DFT-r2SCAN predicts that a neutral Au-on-Ga antisite in Au6Cu2Ga (C2/m) (simulation box of 36 atoms) has an average outward relaxation of the first-neighbor shell around the defect of 0.033 angstrom and a max. displacement of host atoms of 0.166 angstrom. DFT-r2SCAN gives a neutral Sc vacancy defect in ScFe4Si2 (P4_2/mnm) (28-atom cell, μ_i = μ_i(pure element)) (remark: doubtful: it relaxed to a cell whose proportions differ from the given one's by over 8%) a formation enthalpy of 4.42 eV. DFT (LDA) gives Br substituting for Se in a sheet of SnZnSSe (11.1% Br) (remark: doubtful) a total spin magnetic moment of the cell of 0.500 μB and a largest single-site spin moment (m_max) of 0.077 μB. DFT-PBEsol gives Ca3MgIn (Cmcm) a volume per atom of 30.7 Å³ per atom. DFT-r2SCAN gives substitutional Sn on the In site (site 1 of 4) in In4GaAlSb6 (C2) (on 1 of 12 sublattice sites) (remark: doubtful: the cells may differ in a second way, such as a distortion that only some of them made, so their differences needn't come from the stated change) a substitution energy of 0.34 eV. DFT (LDA) predicts that UHg2(11-20) (P6/mmm) (t_film = 12.7 Å) has a mean density of states in a window of roughly ±0.2 eV centred on E_F of 2.122 states/eV per atom, a degree of spin polarisation around E_F of 63.03 % and a largest single-site spin moment (m_max) of 2.539 μB. HSE03 predicts that HfZr2STe5 (Cm) has a calculated band-gap energy of 0.00 eV. DFT-r2SCAN predicts that substitutional Y on the U site in URu2Si2 (C2/m) (on 1 of 6 sublattice sites) (remark: doubtful: it includes the strain energy of another functional's geometry) has a substitution energy of -0.86 eV. PBEsol+D4 predicts that a slab cut parallel to the (001) plane of Ca2CdO3 (around 10 Å thick, {110} surface in the parent cubic setting, substitutional Mg on the outermost Ca sites) has an E_vac − E_VBM of 4.52 eV. DFT (LDA) predicts that Cs2RbKCd4Sb2As2 (P1) (remark: doubtful: it includes the strain energy of another functional's geometry) has a heat of formation of -0.40 eV/atom. PET-OMAD-S (machine-learned potential) predicts that Cs2Cu6S2TeSe (Cm) has a transverse wave speed c_T in a polycrystalline solid of 1.422 km/s and a Debye characteristic temperature from elastic data of 154.6 K. DFT-PBEsol predicts that a neutral Mn vacancy defect in Mg3MnN3 (P3) (simulation box of 42 atoms) (remark: doubtful) has a total spin magnetic moment of the cell of 3 μB and a largest single-site spin moment (m_max) of 1.543 μB.